compound & space group & functional & CIE 1976 lightness & a* (CIELAB colour) & yellowness (b*) & colour coordinate C* (CIELAB) \\
\hline
AuBe12 & I4/mmm & r2SCAN & 72 & 3 & -5 & 6 \\
Nb$_2$Ir$_2$In & P4/mbm & r2SCAN & 80 & -1 & 2 & 2 \\
tetragonal Ag2 Ce1 Ge2 & I4/mmm & r2SCAN & 76 & 1 & 2 & 3 \\
La$_3$Sn & I4/mmm & r2SCAN & 81 & 0.00 & 1 & 1 \\